Q: What does PBEsol+U give for zinc silicon nitride [P3m1, no. 156] (remark: doubtful)?
A: The harmonic mean of the directional hole effective masses is 0.672 m0.